DFT results

Compound	Space group	Case	Theory	Result
MgCd<sub>3</sub>O<sub>4</sub>	#215	interstitial Ga	the study of a defect (r2SCAN, against HSE06's band edges)	defect formation energy E<sub>f</sub> (E<sub>F</sub> at midgap, most favorable chemical potentials) -0.76 eV; energy to form the interstitial from its elemental reservoir at a mid-gap Fermi level -2.39 eV
B1 magnesium oxide	-	interstitial H	the study of a defect (r2SCAN, against HSE06's band edges)	defect formation energy E<sub>f</sub> (E<sub>F</sub> at midgap, most favorable chemical potentials) 2.66 eV
CaMgTi2O6	R3	interstitial H	the study of a defect (r2SCAN, against HSE06's band edges, with one trapped carrier's self-interaction removed)	defect formation energy E<sub>f</sub> (E<sub>F</sub> at midgap, most favorable chemical potentials) 0.45 eV
1T-zirconium disulfide	-	Zr-site Lu	the study of a defect (r2SCAN+rVV10, against HSE06's band edges)	defect formation energy E<sub>f</sub> (E<sub>F</sub> at midgap, most favorable chemical potentials) 0.62 eV
K<sub>4</sub>SeCl<sub>2</sub>	#141	K vacancy	the study of a defect (r2SCAN+rVV10, against HSE06's band edges, with one trapped carrier's self-interaction removed)	defect formation energy E<sub>f</sub> (E<sub>F</sub> at midgap, most favorable chemical potentials) 0.77 eV
MgHg<sub>4</sub>Se<sub>5</sub>	#119	interstitial Li	the study of a defect (r2SCAN+rVV10, against HSE06's band edges)	defect formation energy E<sub>f</sub> (E<sub>F</sub> at midgap, most favorable chemical potentials) -0.21 eV; energy to form the interstitial from its elemental reservoir at a mid-gap Fermi level -2.09 eV
m-hafnium oxide	-	interstitial Mg	the study of a defect (r2SCAN, against HSE06's band edges, with one trapped carrier's self-interaction removed)	defect formation energy E<sub>f</sub> (E<sub>F</sub> at midgap, most favorable chemical potentials) 0.12 eV; energy to form the interstitial from its elemental reservoir at a mid-gap Fermi level -0.15 eV
Ag2CuPSe4	I-4	interstitial Al	the study of a defect (r2SCAN, against HSE06's band edges)	defect formation energy E<sub>f</sub> (E<sub>F</sub> at midgap, most favorable chemical potentials) 3.19 eV; energy to form the interstitial from its elemental reservoir at a mid-gap Fermi level 0.65 eV
wurtzite indium phosphide	-	interstitial Zn	the study of a defect (r2SCAN+rVV10, against HSE06's band edges)	defect formation energy E<sub>f</sub> (E<sub>F</sub> at midgap, most favorable chemical potentials) 1.79 eV; energy to form the interstitial from its elemental reservoir at a mid-gap Fermi level 1.79 eV
Ca<sub>5</sub>Ga<sub>6</sub>O<sub>14</sub>	#36	interstitial As	the study of a defect (r2SCAN, against HSE06's band edges)	defect formation energy E<sub>f</sub> (E<sub>F</sub> at midgap, most favorable chemical potentials) 1.98 eV; energy to form the interstitial from its elemental reservoir at a mid-gap Fermi level 1.98 eV
Zn<sub>8</sub>Se<sub>7</sub>S	#216	Se-site As	the study of a defect (r2SCAN, against HSE06's band edges)	defect formation energy E<sub>f</sub> (E<sub>F</sub> at midgap, most favorable chemical potentials) 0.55 eV; defect formation energy at mid-gap on the lowest-energy site under the most favorable growth conditions 0.55 eV
Fe<sub>3</sub>Al<sub>2</sub>Si<sub>3</sub>	#2	interstitial H	the study of a defect (r2SCAN, against HSE06's band edges)	defect formation energy E<sub>f</sub> (E<sub>F</sub> at midgap, most favorable chemical potentials) 1.45 eV
Cu6Zn3Sn3Se4S8	Cm	interstitial Na	the study of a defect (r2SCAN, against HSE06's band edges)	defect formation energy E<sub>f</sub> (E<sub>F</sub> at midgap, most favorable chemical potentials) 1.52 eV; energy to form the interstitial from its elemental reservoir at a mid-gap Fermi level -0.26 eV
SnNbO4	Cm	interstitial S	the study of a defect (r2SCAN, against HSE06's band edges)	defect formation energy E<sub>f</sub> (E<sub>F</sub> at midgap, most favorable chemical potentials) 1.84 eV; energy to form the interstitial from its elemental reservoir at a mid-gap Fermi level 1.36 eV
Ga<sub>7</sub>AlP<sub>8</sub>	#216	Ga-site vanadium	the study of a defect (r2SCAN, against HSE06's band edges)	defect formation energy E<sub>f</sub> (E<sub>F</sub> at midgap, most favorable chemical potentials) 1.44 eV; defect formation energy at mid-gap on the lowest-energy site under the most favorable growth conditions 1.44 eV
Sr<sub>3</sub>Ga<sub>2</sub>O<sub>6</sub>	#139	Sr-site Cu	the study of a defect (r2SCAN, against HSE06's band edges)	defect formation energy E<sub>f</sub> (E<sub>F</sub> at midgap, most favorable chemical potentials) 2.33 eV